Calculations on orthorhombic Cr₂GeSeO₈ (Cmmm, No. 65) with r2SCAN+U yield a density of 5.52 g/cm³ and an energy above competing phases of 81 meV/atom.
With optB86b-vdW, we obtain for orthorhombic SnAuTe (Pca2₁, No. 29) a density of 9.36 g/cm³, an energy above competing phases of 18 meV/atom and a states at Fermi level of 0.48 per eV per atom.
With r²SCAN, we obtain for monoclinic VTiCrTe₄ (Cm, No. 8) a density of 6.19 g/cm³, an energy above competing phases of 22 meV/atom, a cohesive energy of 3.77 eV/atom and a states at Fermi level of 0.25 per eV per atom.
With r²SCAN, we obtain for tetragonal Sn₃Mg₅K₂ (I4/mmm, No. 139) a density of 3.20 g/cm³, an energy above competing phases of -19 meV/atom, a cohesive energy of 2.28 eV/atom and a states at Fermi level of 0.29 per eV per atom.
With r²SCAN, we obtain for orthorhombic InSbSe (Pnma, No. 62) a density of 5.68 g/cm³, an energy above competing phases of -18 meV/atom and a cohesive energy of 2.96 eV/atom.
Calculations on Rb2BaCr2O8 (R-3m) with r2SCAN+U yield a density of 4.16 g/cm³ and an energy above competing phases of -14 meV/atom.
With r2SCAN+rVV10, we obtain for tetragonal ZnSrAsF (P4/nmm, No. 129) a density of 5.44 g/cm³, an energy above competing phases of -25 meV/atom and a cohesive energy of 4.03 eV/atom.
Measurements on Mg (P63/mmc) find a density of 1.74 g/cm³ (hex) and a cohesive energy of 36 kcal/mol (298 K). Calculations on hcp Mg (P6₃/mmc, No. 194) with r²SCAN yield a density of 1.80 g/cm³, an energy above competing phases of -2 meV/atom, a cohesive energy of 1.71 eV/atom and a states at Fermi level of 0.36 per eV per atom.
With r2SCAN+rVV10, we obtain for tetragonal ordered CaTe₀.₇₅S₀.₂₅ (P4̄m2, No. 115) a density of 3.28 g/cm³, an energy above competing phases of 300 meV/atom and a cohesive energy of 4.20 eV/atom.
With r²SCAN, we obtain for ullmannite-type PdSbS a density of 7.10 g/cm³, an energy above competing phases of -45 meV/atom, a cohesive energy of 3.63 eV/atom and a states at Fermi level of 0.35 per eV per atom.
With r2SCAN+U, we obtain for rhombohedral CoZnF₆ (R3̄, No. 148) a density of 4.40 g/cm³ and an energy above competing phases of -30 meV/atom.
With r2SCAN+rVV10, we obtain for hexagonal Ta₃PbS₆ (P6₃/mcm, No. 193) a density of 7.29 g/cm³, an energy above competing phases of -44 meV/atom, a cohesive energy of 5.85 eV/atom and a states at Fermi level of 0.26 per eV per atom.
Calculations on rhombohedral Ti₂VP₃O₁₂ (R3̄c, No. 167) with r2SCAN+U yield a density of 3.23 g/cm³ and an energy above competing phases of 15 meV/atom.
With r²SCAN, we obtain for PrGeSi (I41md) a density of 5.99 g/cm³, an energy above competing phases of 67 meV/atom and a states at Fermi level of 0.43 per eV per atom.
Calculations on orthorhombic BeK₂Se₂ (Ibam, No. 72) with r²SCAN yield a density of 3.05 g/cm³, an energy above competing phases of -48 meV/atom and a cohesive energy of 3.36 eV/atom.
With r²SCAN, we obtain for CaCoSiN (P4/nmm) a density of 4.22 g/cm³, an energy above competing phases of 20 meV/atom, a cohesive energy of 4.98 eV/atom and a states at Fermi level of 0.20 per eV per atom.
In the lab, YbB12 (Fm-3m) shows a density of 4.824 g/cm³ (UB12 type). With r²SCAN, we obtain for cubic YbB₁₂ (Fm3̄m, No. 225) a density of 4.84 g/cm³, an energy above competing phases of 33 meV/atom, a cohesive energy of 6.10 eV/atom and a states at Fermi level of 0.26 per eV per atom.
Calculations on tetragonal ZrMg₂ (I4/mmm, No. 139) with r²SCAN yield a density of 3.49 g/cm³, an energy above competing phases of 10 meV/atom and a states at Fermi level of 0.35 per eV per atom.
With r2SCAN+rVV10, we obtain for monoclinic Bi₃RhRb (P2₁/m, No. 11) a density of 8.33 g/cm³, an energy above competing phases of 41 meV/atom, a cohesive energy of 3.15 eV/atom and a states at Fermi level of 0.49 per eV per atom.
Calculations on Dy(HCO2)3 (R3m) with r2SCAN+rVV10 yield a density of 4.10 g/cm³ and an energy above competing phases of 117 meV/atom.
Calculations on Ca2PdGa3 (Cm) with r²SCAN yield a density of 5.30 g/cm³, an energy above competing phases of -7 meV/atom, a cohesive energy of 3.49 eV/atom and a states at Fermi level of 0.32 per eV per atom.
With r²SCAN, we obtain for tetragonal TaSiAs (P4/nmm, No. 129) a density of 9.77 g/cm³, an energy above competing phases of -48 meV/atom, a cohesive energy of 5.71 eV/atom and a states at Fermi level of 0.24 per eV per atom.
With r2SCAN+rVV10, we obtain for orthorhombic ordered Mg₀.₅Cd₀.₅S (Pmn2₁, No. 31) a density of 3.52 g/cm³, an energy above competing phases of 31 meV/atom and a cohesive energy of 3.54 eV/atom.
With r²SCAN, we obtain for ErO(NO3) (Aem2) a density of 5.44 g/cm³ and an energy above competing phases of 21 meV/atom.